{"compound": "FeN2Zr4", "space_group": "Cmcm, No. 63", "system": "AFM, alternating (001) planes", "method": "hybrid DFT (HSE06)", "density of electronic states g(E) within roughly 0.4 eV on either side of the Fermi level [states/eV per atom]": 0.363}
{"compound": "C7Si2Ti2W3", "space_group": "R3m, No. 160", "system": "[0001] axis strained uniaxially by -1%", "method": "DFT (PBEsol)", "density of electronic states g(E) within roughly 0.4 eV on either side of the Fermi level [states/eV per atom]": 0.396, "ΔE vs. the undeformed cell [meV atom⁻¹]": 0.859, "uniaxial stress σ (positive in tension) [GPa]": -2.537}
{"compound": "La5Ga3", "space_group": "P63/mcm", "method": "r2SCAN+rVV10", "density of electronic states g(E) within roughly 0.4 eV on either side of the Fermi level [states/eV per atom]": 1.026}
{"compound": "C2GeSi4", "space_group": "R3m, No. 160", "system": "biaxially strained by +1.5% in the (0001) plane", "method": "GFN1-xTB (tight binding)", "density of electronic states g(E) within roughly 0.4 eV on either side of the Fermi level [states/eV per atom]": 0.151}
{"compound": "Hf6NO", "space_group": "P3", "method": "hybrid DFT (HSE06)", "density of electronic states g(E) within roughly 0.4 eV on either side of the Fermi level [states/eV per atom]": 0.342}
{"compound": "Mn3Pt", "space_group": "P-4m2", "system": "+4.5% biaxial strain in the (100) plane", "method": "MS-B86bl", "density of electronic states g(E) within roughly 0.4 eV on either side of the Fermi level [states/eV per atom]": 0.639, "largest on-site spin moment [μB]": 3.456, "experimental value": "unstrained Mn3Pt (cubic, Pm-3m): ordered moment 3 μB (for Mn, 77 K)"}
{"compound": "Ir3RuSe8", "space_group": "R-3, No. 148", "method": "MS0", "density of electronic states g(E) within roughly 0.4 eV on either side of the Fermi level [states/eV per atom]": 0.637}
{"compound": "Sn3Zn3SeTe5", "space_group": "P2/m", "method": "DFT (LDA)", "density of electronic states g(E) within roughly 0.4 eV on either side of the Fermi level [states/eV per atom]": 0.283}
{"compound": "Mo6Ti7", "space_group": "R-3m, No. 166", "system": "biaxially strained by -0.75% in the (0001) plane", "method": "DFT (PBEsol)", "density of electronic states g(E) within roughly 0.4 eV on either side of the Fermi level [states/eV per atom]": 1.043, "ΔE vs. the undeformed cell [meV atom⁻¹]": 2.125, "mean in-plane stress σ∥ (positive = tensile) [GPa]": -2.410}
{"compound": "AgCa2Cu3Ni6", "space_group": "Imm2, No. 44", "system": "[001] axis strained uniaxially by -0.75%", "method": "DFT (PBEsol)", "density of electronic states g(E) within roughly 0.4 eV on either side of the Fermi level [states/eV per atom]": 0.988, "ΔE vs. the undeformed cell [meV atom⁻¹]": 0.385, "uniaxial stress σ (positive in tension) [GPa]": -1.155}
{"compound": "CuFeSn", "space_group": "Cmcm, No. 63", "method": "GAM", "density of electronic states g(E) within roughly 0.4 eV on either side of the Fermi level [states/eV per atom]": 0.615, "largest on-site spin moment [μB]": 2.528}
{"compound": "C4Ge2Pb3Sn3", "space_group": "Pmm2, No. 25", "system": "[100] axis strained uniaxially by -3%", "method": "TASK", "density of electronic states g(E) within roughly 0.4 eV on either side of the Fermi level [states/eV per atom]": 0.126}
{"compound": "FeLuNO", "space_group": "P4/mmm, No. 123", "system": "up-up-down-down magnetic structure", "method": "rev-vdW-DF2", "density of electronic states g(E) within roughly 0.4 eV on either side of the Fermi level [states/eV per atom]": 0.626, "largest on-site spin moment [μB]": 3.329, "energy relative to the FM-initialized state [meV per Fe atom]": -23.57}
{"compound": "Cr10ReW", "space_group": "P-1, No. 2", "method": "HISS", "density of electronic states g(E) within roughly 0.4 eV on either side of the Fermi level [states/eV per atom]": 0.423}
{"compound": "Ge4Pb5Si7", "space_group": "Pm, No. 6", "system": "shear strain of +1.8% between the [010] and [001] directions", "method": "DFT (r2SCAN)", "density of electronic states g(E) within roughly 0.4 eV on either side of the Fermi level [states/eV per atom]": 0.201, "ΔE vs. the undeformed cell [meV atom⁻¹]": 0.468, "tangential stress [GPa]": 0.316}
{"compound": "Mo2O8V", "space_group": "P-3m1, No. 164", "method": "r2SCAN+rVV10+SOC", "density of electronic states g(E) within roughly 0.4 eV on either side of the Fermi level [states/eV per atom]": 0.208, "largest on-site spin moment [μB]": 0.905, "largest magnitude of the atomic orbital moment μL [μB]": 0.036}
{"compound": "Ge4Si5C3", "space_group": "Cm", "system": "at 4 GPa", "method": "OFR2", "remark": "doubtful: this method may have relaxed the cell to another structure than the given one", "density of electronic states g(E) within roughly 0.4 eV on either side of the Fermi level [states/eV per atom]": 0.261}
{"compound": "InN2Y3", "space_group": "P6_3/mmc, No. 194", "system": "4 GPa", "method": "WC", "density of electronic states g(E) within roughly 0.4 eV on either side of the Fermi level [states/eV per atom]": 0.398}
{"compound": "V2MoSe6", "space_group": "P-1", "system": "C2/m order", "method": "BEEF-vdW", "density of electronic states g(E) within roughly 0.4 eV on either side of the Fermi level [states/eV per atom]": 0.463}
{"compound": "C8HfSi3W4", "space_group": "P3m1, No. 156", "system": "biaxially strained by +3% in the (0001) plane", "method": "SCAN", "density of electronic states g(E) within roughly 0.4 eV on either side of the Fermi level [states/eV per atom]": 0.455}
{"compound": "IrO4W", "space_group": "I4_1md, No. 109", "method": "AM05", "density of electronic states g(E) within roughly 0.4 eV on either side of the Fermi level [states/eV per atom]": 0.465}
{"compound": "Hf4Zn2In5", "space_group": "P2/m", "method": "hybrid DFT (HSE06)", "density of electronic states g(E) within roughly 0.4 eV on either side of the Fermi level [states/eV per atom]": 0.281}
{"compound": "BiC2Cl4N3", "space_group": "Cmcm, No. 63", "method": "r2SCAN+D3(BJ)", "density of electronic states g(E) within roughly 0.4 eV on either side of the Fermi level [states/eV per atom]": 0.474}
{"compound": "Ba8C10LaY", "space_group": "P4, No. 75", "method": "DFT (PBEsol)", "density of electronic states g(E) within roughly 0.4 eV on either side of the Fermi level [states/eV per atom]": 1.064}